DFT results

zavaritskite (bismuth oxyfluoride), (001)-oriented surface, F termination above Bi by DFT (r2SCAN) => mean tensile surface stress (τ<sub>11</sub> + τ<sub>22</sub>)/2 0.3 N/m
monoclinic calcium metatantalate (No. 12), (001)-oriented surface, half a layer of Ca termination above O by DFT (r2SCAN) => mean tensile surface stress (τ<sub>11</sub> + τ<sub>22</sub>)/2 -0.8 N/m
PF5 (I4/m), (100) surface, ending in half a plane of F over F by r2SCAN+rVV10 => mean tensile surface stress (τ<sub>11</sub> + τ<sub>22</sub>)/2 0.1 N/m
MgNbPd6 (P4/mmm), (101) surface, ending in half a plane of MgPd over 2 Pd by DFT (r2SCAN) => mean tensile surface stress (τ<sub>11</sub> + τ<sub>22</sub>)/2 1.5 N/m
gamma-iron, (100)-oriented surface, Fe termination above Fe by DFT (r2SCAN) => mean tensile surface stress (τ<sub>11</sub> + τ<sub>22</sub>)/2 2.3 N/m
rhombohedral Sr<sub>4</sub>PdO<sub>6</sub> (No. 167), (01-12)-oriented surface, half a layer of Sr termination above O by DFT (r2SCAN) => mean tensile surface stress (τ<sub>11</sub> + τ<sub>22</sub>)/2 1.2 N/m
tetragonal LaNi<sub>2</sub>Ge<sub>2</sub> (No. 139), (101)-oriented surface, Ge termination above Ni by DFT (r2SCAN) => mean tensile surface stress (τ<sub>11</sub> + τ<sub>22</sub>)/2 2.0 N/m
L12 Cu<sub>3</sub>Al, (111)-oriented surface, Cu<sub>3</sub>Al termination above Cu<sub>3</sub>Al by DFT (r2SCAN) => mean tensile surface stress (τ<sub>11</sub> + τ<sub>22</sub>)/2 2.5 N/m
rhombohedral Mg<sub>4</sub>PdPt<sub>2</sub>Ag (No. 166), (0001)-oriented surface, half a layer of Ag termination above Mg by DFT (r2SCAN) => mean tensile surface stress (τ<sub>11</sub> + τ<sub>22</sub>)/2 1.9 N/m
triclinic Co<sub>7</sub>Al<sub>12</sub> (No. 2), (010)-oriented surface, half a layer of CoAl<sub>2</sub> termination above CoAl by DFT (r2SCAN) => mean tensile surface stress (τ<sub>11</sub> + τ<sub>22</sub>)/2 1.2 N/m
La5Si4 (P41212), (100) surface, ending in Si over La, La and 2 La by DFT (r2SCAN) => mean tensile surface stress (τ<sub>11</sub> + τ<sub>22</sub>)/2 0.7 N/m
tetragonal YScN<sub>2</sub> (No. 123), (110)-oriented surface, YScN<sub>2</sub> termination above YScN<sub>2</sub> by DFT (r2SCAN) => mean tensile surface stress (τ<sub>11</sub> + τ<sub>22</sub>)/2 2.8 N/m